Bi2Sc4O (I4/mmm), (001) surface plane
functional: r2SCAN meta-GGA
remark: on (001), next to Sc
barrier to splitting adsorbed NH3 in r2SCAN: 1.52 eV
barrier to splitting gaseous NH3 in r2SCAN: 0.50 eV
transition-state energy for splitting NH3 in r2SCAN: 0.502 eV

TiPrN2 (R-3m), (10-14) surface plane
functional: the study of adsorption in HSE06 (starting from r²SCAN's structures)
adsorption energy of H by HSE06: -0.59 eV
adsorption energy of N by HSE06: 0.57 eV
adsorption energy of H less that of N by HSE06: -1.159 eV

ScCuBaS3 (Cmcm)
functional: r2SCAN meta-GGA
density: 4.43 g/cm³
energy above competing phases: -75 meV/atom
cohesive energy: 5.03 eV/atom

Cu2RhZr (Pmmn)
functional: r2SCAN meta-GGA
volume: 14.5 Å³/atom

BiAsTe3 (P21/m), V on As's site
functional: the study of a defect (r²SCAN+rVV10, against HSE06's band edges)
defect's formation energy in mid-gap, under the growth that favours it: 0.31 eV
defect's formation energy in mid-gap on its cheapest site, under the growth that favours it: 0.31 eV

TiNi2Si (Pnma)
functional: RPBE
adsorption energy of H by RPBE: -0.55 eV

K2NaAlP2 (Ibam)
functional: HSE06 hybrid DFT
formation energy: -0.63 eV/atom

Ni4CaB (P6/mmm), (11-22) surface plane, no spin
functional: DFT (PBEsol)
surface energy: 1.95 J/m2

Cu9Al27As18TeSe17 (Pmm2), (100) surface
functional: r2SCAN meta-GGA
ionization potential: 4.77 eV

BiZnPd6 (P4/mmm)
functional: r2SCAN meta-GGA
surface energy of the lowest termination of the easiest face: 0.89 J/m²
work function of the lowest termination of the easiest face: 4.52 eV

MnCoBi2O6 (C2/c), (111) surface plane
functional: r²SCAN+U
remark: with the H2O split
adsorption energy of H2O on a metal or metalloid ion: -1.08 eV
adsorption energy of CO on a metal or metalloid ion less that of H2O: 0.43 eV

ZrO2 (Pca21), Nb on Zr's site
functional: the study of a defect in HSE06 (with r²SCAN's lattice and size correction)
defect's donor level by HSE06, below the conduction-band bottom: 1.81 eV
defect's acceptor level by HSE06, above the valence-band top: 4.25 eV
defect's deepest level by HSE06, from the nearer band edge: 1.81 eV